First-principles data

Rb₂Cd₂SSe₂ (C2/m)
functional: DFT-PBEsol
formation enthalpy: -0.88 eV/atom

AuPd₂InSn₂ (P3̄m1), (101̄0) facet, 15.9 Å slab
functional: PET-OMat-S (machine-learned potential)
remark: doubtful: the cells may differ in a second way, such as a distortion that only some of them made, so their differences needn't come from the stated change
surface energy γ: 0.39 J/m²

MgRh₂Si (Fm3̄m)
functional: hybrid DFT (HSE06)
density of states within about 0.2 eV of the Fermi energy: 0.185 states/eV per atom
average Fermi velocity: 6.975 10⁵ m/s

Li₄Ba₃Bi₄ (C2/m)
functional: DFT (r2SCAN)
a: 9.373 angstrom
b-axis length: 16.82 angstrom
unit-cell edge length c: 5.109 angstrom

Ti₂Cu₃Al (P6₃/mmc), neutral aluminum-on-titanium antisite (Al_Ti), 36 atoms/cell
functional: DFT-PBEsol
density of states within about 0.4 eV of the Fermi energy: 0.857 states/eV per atom
spin polarisation in the vicinity of the Fermi level: 16.01 %
net spin magnetic moment per cell: 12.67 μB
largest local spin magnetic moment μ_spin: 0.975 μB

Cd₂HgZnSe₄ (Amm2), antimony-for-cadmium substitution (Sb_Cd), 1/8 substitution
functional: hybrid DFT (HSE06)
remark: doubtful: it includes the strain energy of another functional's geometry
ΔE_sub: 2.87 eV

CuMn₅S₈ (F4̄3m), neutral copper interstitial (Cuᵢ), 28 atoms/cell
functional: DFT (r2SCAN)
density of states within about 0.4 eV of the Fermi energy: 0.491 states/eV per atom
spin polarisation in the vicinity of the Fermi level: 33.32 %
net spin magnetic moment per cell: 19.39 μB
largest local spin magnetic moment μ_spin: 3.656 μB

In₃Ga₂P₄Sb (Cm), (010) facet, 4.1 Å slab
functional: HISS
remark: doubtful: it includes the strain energy of another functional's geometry
surface energy γ: 0.57 J/m²

ScTiNi₄Al₂ (P4/mmm), cadmium-for-aluminum substitution (Cd_Al) (14-fold site), 1/8 substitution
functional: hybrid DFT (HSE06)
ΔE_sub: 1.23 eV

CaY2InN (P4/mmm)
functional: DFT-PBEsol
incompressibility: 81 GPa

CeNi₂P₂ (I4/mmm)
functional: hybrid DFT (HSE06)
density of states within about 0.2 eV of the Fermi energy: 0.315 states/eV per atom

Ti₂VO₅ (C2/c), lead-for-titanium substitution (Pb_Ti), 1/8 substitution
functional: GAM
remark: doubtful: it includes the strain energy of another functional's geometry
ΔE_sub: 4.74 eV

RbLi₂F₃ (I4/mmm), (100) facet, 7.7 Å slab
functional: DFT-PBEsol
electron affinity χ: 1.03 eV

NiSe (nickel selenide), thin (0001)-oriented layer, ≈8-Å-thick layer
functional: DFT (r2SCAN)
theoretical bandgap energy: 0.00 eV

SrOsO3 (C2/m), (001) surface, 4.1 Å film
functional: MACE-MPA-0 (machine-learned potential)
surface energy γ: 1.06 J/m²

ZrTa4C5 (I4/mmm), (110) surface, 9.0 Å film
functional: optB88-vdW
work function: 3.80 eV
measured: Ta0.8Zr0.2C (alloy): work function = 4.01 eV (polycrystal, 1800 K, effective work function for A = 120 A/cm2/K2, vacuum hot-pressed, thermionic emission)